DFT results

MACE-MPA-0 (machine-learned potential) gives MgHf3N4 (magnesium hafnium nitride) (Pm-3m, no. 221) a V/N of 11.3 Å³ per atom.

PET-OMAD-S (machine-learned potential) predicts that In4NP3 (R3m, no. 160) has a V/N of 22.8 Å³ per atom.